ZrSi3O8 (C2/m) by DFT (PBEsol) (remark: doubtful: it includes the strain energy of another functional's geometry) => formation energy -2.78 eV per atom
Nb2TaRb3O9 (Cm) by r2SCAN meta-GGA => formation energy -2.71 eV per atom
PrAuSn (P63/mmc) by DFT (PBE) => formation energy -0.81 eV per atom
Al2Ga2Bi2O9 (Pbam) by PBE+D3(BJ) (remark: doubtful: it includes the strain energy of another functional's geometry) => formation energy -2.09 eV per atom
HfSnSi2O8 (I-4m2) by SevenNet-0+D3(BJ) (machine-learned potential) => formation energy -2.75 eV per atom
ordered Zr0.5Ti0.5Cu (P4mm) by MACE-MPA-0 (machine-learned potential) => formation energy -0.08 eV per atom
InCuAg2 (P3m1) by PET-MAD-S 1.6 (machine-learned potential) => formation energy 0.11 eV per atom
Mn2TiAs (I4_1/amd) by DFT (PBE) => formation energy -0.50 eV per atom
PdPt3Si2 (Amm2) by MACE-MPA-0 (machine-learned potential) => formation energy -0.67 eV per atom
ordered TiCl1.5I1.5 (Amm2) by r2SCAN meta-GGA (remark: doubtful: it includes the strain energy of another functional's geometry) => formation energy -1.50 eV per atom
Cs2SnBr3I3 (R3m) by WC (remark: doubtful: it includes the strain energy of another functional's geometry) => formation energy -1.26 eV per atom
ordered BiIn0.5Ga0.5O3 (P-6m2) by DFT (PBE) => formation energy -1.39 eV per atom
AgLiB2Si2 (P-3m1) by DFT (PBEsol) => formation energy 0.15 eV per atom
SnSiO4 (P2) by WC (remark: doubtful: it includes the strain energy of another functional's geometry) => formation energy -2.06 eV per atom
NaCrSe2 (R-3m) by PET-OMat-S (machine-learned potential) => formation energy -0.81 eV per atom
NbTiCN (R3m) by r²SCAN+rVV10 (remark: doubtful: it includes the strain energy of another functional's geometry) => formation energy -1.23 eV per atom